Calculated properties

formula; symmetry; case; functional; remark; net spin on the atom (in its Voronoi cell) [electrons]
beta-SiC; -; Fe_Si defect, 3C polytype, charge 0, spin 2, about C3v symmetry, nucleus: C with 4 Si at 1.88 to 1.89 Å, 4.75 Å from the atom with the most spin, mean of 3 alike; r2SCAN on HSE06 geometries; may be spin-contaminated; 0.004
m-HfO2; -; Cu_i–Ca_Hf pair, charge 0, spin 1/2, about C1 symmetry, nucleus: Hf with 7 O at 2.00 to 2.27 Å, 3.74 Å from the atom with the most spin; PBEsol on HSE06 geometries; -; 0.004
Si; -; Cu_i–Ge_Si pair, charge 0, spin 1/2, about C2v symmetry, nucleus: Si with 4 Si at 2.35 to 2.36 Å, 4.8 Å from the atom with the most spin, mean of 2 alike; PBEsol on HSE06 geometries; probably depends on the cell's size; 0.021
HfZrO4; Pc, no. 7; Ti_Hf–Sr_Hf pair, polar orthorhombic phase, Hf and Zr in alternate (001) planes, charge -1, spin 1/2, about C1 symmetry, nucleus: Hf with 7 O at 2.04 to 2.27 Å, 3.14 Å from the atom with the most spin; PBEsol on HSE06 geometries; this charge is never the stable one; -0.004
zinc-blende GaAs; F-43m; O on As's site next to Si on As's site, charge -1, spin 1/2, about C1 symmetry, nucleus: Si with 4 Ga at 2.37 to 2.42 Å, part of the defect, 4.53 Å from the atom with the most spin; PBEsol on HSE06 geometries; this charge is never the stable one; 0.011